With r2SCAN, we obtain for Ca3 N3 V1 in Cmcm, #63 a rms displacement along one axis at 298 K (Ca) of 0.082 Å, a rms displacement along one axis at 298 K (V) of 0.065 Å and a rms displacement along one axis at 298 K (N) of 0.086 Å. Calculations on Ba3 Se7 Th1 in Imm2, #44 with r2SCAN+rVV10 and r2SCAN yield a strongest infrared line of 150 cm-1, a strongest infrared line's intensity of 348 km/mol, a total infrared intensity of 1930 km/mol and a highest polar longitudinal frequency of 275 cm-1. With r2SCAN, we obtain for P1 S1 Sb1 in P1, #1 a refractive indices for light polarised (at θ = 63° from z and φ = 64° from x) of 2.901, a refractive indices for light polarised (at θ = 55° from z and φ = 175° from x) of 3.101 and a refractive indices for light polarised (at θ = 47° from z and φ = −55° from x) of 3.256. With r2SCAN+U, we obtain for BiCrAsO6 in C2 a mean on site force constant (Bi) of 133 N/m, a mean on site force constant (Cr) of 457 N/m, a mean on site force constant (As) of 507 N/m and a mean on site force constant (O) of 228 N/m. With r2SCAN+rVV10, we obtain for Cu1 Se1 Tl1 in P4/nmm, #129 a states at Fermi level with spin-orbit coupling of 0.03 per eV per atom. Calculations on Cu1 Ge1 P3 Si1 in Cm, #8 with r2SCAN yield a specific heat at 300 K of 0.499 J/(g K). Calculations on Cl4 Np1 O1 in I4/m, #87 (at a temperature of 300 K) with r2SCAN+rVV10 yield a median speed (heat carriers along the best direction) of 4.5 km/s and a median lifetime (heat carriers along the best direction) of 2.9 ps. With r2SCAN, we obtain for Al1 Cr1 S3 in Pnma, #62 (at a temperature of 600 K) a lattice thermal conductivity of 10 W/(m K), an isotopically pure lattice thermal conductivity of 10 W/(m K), a lattice thermal conductivity in 100 nm grains of 6.5 W/(m K), a lattice thermal diffusivity of 5.4 mm²/s, an isochoric heat capacity of 1.92 MJ/(m³ K) and a heat capacity weighted anharmonic linewidth percent of frequency of 1.2. With HSE06 + spin-orbit coupling, we obtain for hole carriers in As3 P1 Ru2 in Pm, #6 a Seebeck coefficient at 300 K (doping 1e+18 per cm³) of 408 μV/K, a Seebeck coefficient at 300 K (doping 1e+19 per cm³) of 223 μV/K, a Seebeck coefficient at 300 K (doping 1e+20 per cm³) of 90 μV/K and a Seebeck coefficient at 300 K (doping 1e+21 per cm³) of 59 μV/K. Calculations on As1 N1 Sr3 in Imma, #74 with r2SCAN and r2SCAN+rVV10 yield a static dielectric constant of 27.0. Calculations on Be2 Cu1 Ga1 Se4 in I-42m, #121 with r2SCAN yield a rms displacement along one axis at 0 K (Cu) of 0.049 Å, a rms displacement along one axis at 0 K (Be) of 0.070 Å, a rms displacement along one axis at 0 K (Ga) of 0.042 Å and a rms displacement along one axis at 0 K (Se) of 0.040 Å. With r2SCAN + spin-orbit coupling, we obtain for free carriers (electrons) in Cu1 O1 Sc1 Se1 in P4/nmm, #129 (remark: The undoped crystal's own electrons and holes change the coefficient by 10 μV/K or more up to 10¹⁸ per cm³ at 900 K, and the second set's often at heavier doping and lower temperature too. Those values hang on the gap, and on giving electrons and holes the same relaxation time. r2SCAN usually makes a gap too narrow. HSE06 gives these bands a gap of 2.19 eV) a Seebeck coefficient at 600 K (doping 1e+18 per cm³) of -773 μV/K, a Seebeck coefficient at 600 K (doping 1e+19 per cm³) of -574 μV/K, a Seebeck coefficient at 600 K (doping 1e+20 per cm³) of -376 μV/K and a Seebeck coefficient at 600 K (doping 1e+21 per cm³) of -180 μV/K. With r2SCAN, we obtain for MgCu2-type SrAl2 in Fd-3m a mean phonon frequency (Sr) of 118 cm-1 and a mean phonon frequency (Al) of 193 cm-1. With r2SCAN, we obtain for C5 Ti8 in R-3m, #166 (at a temperature of 600 K) (remark: metallic, and in good metals electrons carry most of the heat; by r2SCAN, their part is 17 W/(m K) at 300 K; the lattice part leaves out scattering by electrons, so may be too high) a lattice thermal conductivity (a) of 22 W/(m K), a lattice thermal conductivity (b) of 22 W/(m K) and a lattice thermal conductivity (c) of 13 W/(m K). With r2SCAN+rVV10, we obtain for La1 Sc1 Te3 in Pnma, #62 (at a temperature of 600 K) a frequency below which heat is carried in 100 nm grains (50%) of 38 cm-1 and a frequency below which heat is carried in 100 nm grains (90%) of 129 cm-1. Calculations on the Sr 3d5/2 core level of scheelite-type SrMoO<sub>4</sub> with HSE06 yield a binding energy from the valence band top of 128.99 eV.